[G0W0@ωB97X-D3(BJ)//ωB97X-D3(BJ)] gaseous W(CO)5(PMe3), name: pentacarbonyl(trimethylphosphine)tungsten (remark: not checked against measurements): binding energy of occupied level 19, counted from the highest, with levels of like energy grouped = 18.4 eV, binding energy of occupied level 20, counted from the highest, with levels of like energy grouped = 18.9 eV, binding energy of occupied level 21, counted from the highest, with levels of like energy grouped = 23.1 eV, binding energy of occupied level 22, counted from the highest, with levels of like energy grouped = 25.0 eV, binding energy of occupied level 23, counted from the highest, with levels of like energy grouped = 34.0 eV